Task: estimate the r²SCAN+rVV10 result for an unsupported (101) nanosheet comprising 8 cationic layers of orthorhombic Pca21-Hf$_{0.5}$Zr$_{0.5}$O$_2$ (spontaneous polarization along c, Hf/Zr/Hf/Zr plane sequence, top and bottom surfaces each with 3 HCl added per 37 Å²) (remark: not checked against measurements; it may have no barrier to the lower form; sensitive to the arrangement of H; only metastable).
Answer: vacuum level at the polarization's positive face minus that at its negative face -0.50 eV

Task: estimate the r²SCAN+rVV10 result for an unsupported (011) nanosheet comprising 8 cationic layers of orthorhombic Pca21-ZrO$_2$ (polar axis [001], replacements of 3 O by 2 N, 1 per side per 38 Å² cell) (remark: not checked against measurements).
Answer: vacuum level at the polarization's positive face minus that at its negative face -0.56 eV